hexagonal La$_{2}$O$_{3}$ [P-3m1], interstitial Pd ($\mathrm{Pd_{i}}$) diffusion, charge state 0; HSE06 hybrid DFT; energy barrier for migration within the (0 0 1) plane: 0.18 eV
Al1 N1, interstitial O ($\mathrm{O_{i}}$) diffusion, charge state -2; RPA+ on r2SCAN's orbitals (remark: this method missed its lab check); (0 0 1) in-plane migration barrier: 1.24 eV